First-principles data

α-cristobalite SiO2(101) with a single-silanol density of 4.9 nm⁻², band of the rock of CH3 bonded to N (the 3rd highest in wavenumber of 3 such; 2 modes per cell) at the reacting site after the step O-Hf(C5H5)(NMe2)2* → O-HfH(C5H5)(NMe2)* + MeN=CH2 (earlier: HfCp(NMe2)3 binds at O-H and loses NMe2 as HNMe2), 1.6 nm² cell / DFT-PBEsol (remark: such values missed their lab check in r2SCAN+rVV10; the product may have lower forms) / harmonic wavenumber (intensity-weighted mean): 1034 cm-1
hydroxylated α-Al2O3(0001) with a bridging OH density of 15.3 nm⁻², band of the bend of OH bonded to two Al (the highest in wavenumber of 4 such; one mode per cell) at the reacting site before the step O-H* + SiMe3Cl → O-SiMe3* + HCl, 1.4 nm² cell / r²SCAN+rVV10 (remark: such values missed their lab check in r2SCAN+rVV10) / harmonic wavenumber: 968 cm-1 / harmonic wavenumber with D in place of H: 726 cm-1
β-Si3N4(0001) with 6.0 NH2 and 6.0 NH per nm², band of the free N-H stretch of weakly hydrogen-bonded NH2 bonded to Hf and Si (one mode per cell) at the reacting site before the step N-HfCl3* + NH3 → N-HfCl2(NH2)* + HCl (earlier: HfCl4 binds at N-H and loses Cl as HCl), 1.5 nm² cell / rev-vdW-DF2 (remark: such values missed their lab check in r2SCAN+rVV10) / harmonic wavenumber: 3364 cm-1
Si(001)-(2×1) surface terminated with chlorine except at the reaction site, band of the Si-Se stretch of SeH bonded to Si (mixed with the motion of the slab's own bonds; one mode per cell) at the reacting site after the step H2Se(g) → SeH* + H* (at the two atoms of one dimer (bare Si and bare Si)), 2.4 nm² cell / DFT-PBEsol (remark: the product may have lower forms) / harmonic wavenumber: 431 cm-1